formula	case	method	remark	result
Σ5 (790)/(11 -3 0)[001] asymmetric tilt grain boundary in bcc Ta	-	RPBE	not checked against measurements	work of separation 3.30 J m-2
a-HfO2 functionalized with OH at 6.7 groups/nm²	O atom (in ClMoO2; bonded to Mo) of the adsorbed product of the step O-H* + MoO2Cl2 → O-MoO2Cl* + HCl, adsorbed at a surface density of 0.84 × 10¹⁴ per cm²	r2SCAN+rVV10	one small patch, and a learned potential made the glass; the product may have lower forms	interatomic distance between bonded O and Mo atoms 1.68 Å; height relative to the topmost heavy atom of the surface before adsorption 1.5 Å